Calculated properties

When Cu₂SSiTe₃Zn (Pc, no. 7) is calculated with DFT (r2SCAN), the volume is 24.2 Å³ per atom.
When Zr2Ti3Ge4 (P21/c) (+2.4% biaxial strain in the (001) plane) is calculated with DFT-PBEsol, the density of states within about 0.4 eV of the Fermi level is 0.622 states/eV per atom, the energy relative to the unstrained cell is 16.68 meV/atom and the mean in-plane stress, positive in tension is 6.857 GPa.
We ran CHGNet 0.3.0 (machine-learned potential) on Ba2LaTaO6 (C2/m) (+0.5% uniaxial strain along [100]) and found that its energy relative to the unstrained cell is 0.137 meV/atom and its uniaxial stress, positive in tension is 0.528 GPa.
When In2NbSbO8 (P2) is calculated with DFT-PBEsol, the computed band gap is 2.49 eV.
We ran HSE06+D3 on WMo3Se8 (P-6m2) (-3% biaxial strain in the (0001) plane) and found that its strain normal to the (0001) plane is 1.163 %.
We ran SevenNet-l3i5 (machine-learned potential) on Au₃BiO₆ (Cmmm, no. 65) (remark: without LO-TO splitting) and found that its highest zone-center phonon frequency is 515 cm⁻¹.
When FeGa₅Zr₆ (Immm, no. 71) is calculated with DFT-PBEsol, the volume is 17.7 Å³ per atom.
When Ag₄La₅Zn (P4/mmm, no. 123) is calculated with DFT (r2SCAN), the formation energy is -0.29 eV per atom.
When NbNi₂Si (Fm3̄m, no. 225) is calculated with DFT (r2SCAN), the formation energy is -0.37 eV per atom.
We ran SG4 on Ba2Zr2N5 (P4/mmm) and found that its bulk modulus is 110 GPa.
When wurtzite CdSe (P63mc) (+2.25% shear strain between [11-20] and [0001]) is calculated with DFT-PBEsol, the computed smallest direct gap is 0.517 eV. Experiment gives unstrained CdSe (hexagonal, P63mc) a band gap of 1.7 eV.
When F₄Si (C2/c, no. 15) (lattice parameters set to GeF₄ values) is calculated with HSE06+D3, the mean electron effective mass is 0.65 electron masses.
When GdHgGa (P63/mmc) (+1% uniaxial strain along [1-100]) is calculated with DFT-PBEsol, the mean transverse strain is -0.316 %.
We ran LC-ωPBE on NaTlAu2I4 (I222) and found that its computed smallest direct gap is 7.835 eV.
When Zr3Au2In (P4/mmm) is calculated with PET-MAD-S 1.6 (machine-learned potential), the formation energy is -0.47 eV per atom.
We ran rVV10 on O₅V₂ (P1̄, no. 2) and found that its mean electron effective mass is 2.89 electron masses.
When AsBBrH₅ (Cmc2₁, no. 36) is calculated with HSE12, the onset of strong absorption (10 per μm) is 6.596 eV, the reflectance at 589 nm is 7.130 %, the refractive index at 589 nm is 1.729, the extinction coefficient at 589 nm is 0.000, the refractive index at 193 nm is 2.291 and the extinction coefficient at 193 nm is 0.026.
When GaMgSScSe₂Te (P1, no. 1) is calculated with hybrid DFT (HSE06), the formation energy is -1.15 eV per atom.
When FeIr₃Pd₃Pt (Pmm2, no. 25) (up-up-down magnetic order) is calculated with TM, the net magnetic moment is 0.15 μB per atom.
We ran r2SCAN+D3(BJ) on Cl₂F₆Fe (R3̄, no. 148) (pressure: 3 GPa) and found that its volume is 13.3 Å³ per atom.
When CaO₆RuSr₂ (I4/m, no. 87) ((001) biaxial strain, ε_∥ = -2.4%, ε_⊥ = 0) is calculated with hybrid DFT (HSE06), the largest spin moment on one atom is 1.168 μB, the energy relative to the unstrained cell is 14.18 meV/atom and the mean in-plane stress, positive in tension is -7.447 GPa.
When LiSbSe2 (R-3m) is calculated with PET-OMat-S (machine-learned potential), the formation energy is -0.63 eV per atom.
We ran DFT (r2SCAN) on Na5HF4 (C2/m) (remark: doubtful) and found that its hole mass (harmonic mean over directions) is 3.244 m_e.
We ran DFT-PBEsol on CdK₂Sb₂Sr (P4̄m2, no. 115) and found that its computed smallest direct gap is 0.675 eV.
When Ag₂Fe₄Pt₃ (C2/m, no. 12) is calculated with EAM (force field), the volume is 13.5 Å³ per atom.
We ran mBJ on F₄SbTl (C2, no. 5) and found that its mean electron effective mass is 1.11 electron masses.
We ran DFT (r2SCAN) on Ag₆NbPS₈ (P4̄m2, no. 115) and found that its hole mass (harmonic mean over directions) is 0.872 m_e.
We ran DFT (LDA) on HfPt₂S₂Se₄ (Cm, no. 8) and found that its computed smallest direct gap is 0.497 eV.
We ran DFT (r2SCAN) on CdMg₂S₄Zn (P3m1, no. 156) and found that its lowest optical phonon at the zone centre (negative if imaginary) is 40.33 cm⁻¹.
When Mg2RuH6 (Fm-3m) is calculated with r2SCAN-L, the mean electron effective mass is 0.75 electron masses.
We ran DFT-PBEsol on BiCuSn (P4̄3m, no. 215) and found that its lowest optical phonon at the zone centre (negative if imaginary) is 29.50 cm⁻¹.
We ran DFT-PBEsol on CuDyPb (P4₂/mmc, no. 131) and found that its volume is 24.6 Å³ per atom.